compound & space group & case & method & remark & ballistic conductance G$_{b}$ [G₀] & ballistic Landauer conductance per cross-sectional area G/A [×10¹⁵ S/m²] & ballistic conductance per unit area normalised by its bulk value & (σ/τ)/(σ/τ)_bulk at equal constant τ & G↑/(G↑ + G↓) in the ballistic limit (↑ = majority spin) [%] \\
\hline
Ta2N & P-3m1 & free-standing 1.02 nm diameter [0001] nanowire, 30 atoms per repeat, as Ta20N10, 300 K, current along the wire & DFT (r2SCAN) & not checked against measurements; magnetic here, unlike the bulk, perhaps spuriously; functionals differ widely on its moments & 3.84 & 0.363 & 0.393 & 0.0972 & 48 \\